Simulation summary

Within PET-OMat-S (machine-learned potential), Ti2V2C3 (#160) (-2% biaxial strain in the (0001) plane) is found to have a strain-induced change in total energy of 11.36 meV atom⁻¹ and an average in-plane normal stress (+ tensile, − compressive) of -8.743 GPa.